DFT results

[PBEsol] YRu₂Sb₂ [I4/mmm]: product of resistivity and electron mean free path in the ab plane = 25.07 10⁻¹⁶ Ω m², c-axis resistivity scaling figure of merit (ρ_0λ) = 12.42 10⁻¹⁶ Ω m², Hill-averaged Poisson ratio = 0.355, v_L (polycrystal) = 4.660 km/s, polycrystalline shear wave velocity = 2.211 km/s, Debye temperature (elastic) = 270.3 K
[r²SCAN] InGaScAsS₃ [Cm] (remark: doubtful: two programs disagree under PBEsol): a-axis lattice constant = 13.90 Å
[MACE-MPA-0 (machine-learned potential)] Y₃Co₂Zn [P4/mmm]: volume per atom = 20.2 Å³/atom
[PET-OMAD-S (machine-learned potential)] NaLiS [F-43m]: lowest q = 0 optical phonon frequency ν_opt (minus sign if imaginary) = 240.5 1/cm
[PBEsol] tetragonal perovskite lead(II) titanate, [100] axis strained uniaxially by +2% (remark: doubtful: two programs disagree under PBEsol): basal-plane (⊥ c) lattice thermal conductivity at room temperature = 4.582 W/(m·K) [measured: unstrained PbTiO3 (P4mm): thermal conductivity 2 W/(m K) (single crystal)]
[PBEsol] MgZr₂Si [P4/mmm]: lowest q = 0 optical phonon frequency ν_opt (minus sign if imaginary) = 176.5 1/cm
[PET-OMAD-S (machine-learned potential)] Rb2PdSe2 [Immm]: κ_l,avg (300 K) = 1.608 W/(m·K), lattice thermal conductivity (κ_xx + κ_yy + κ_zz)/3 at room temperature with one isotope per element = 1.623 W/(m·K)
[HSE06] CaScTaPt₂ [I-4m2]: theoretical E_gap = 0.00 eV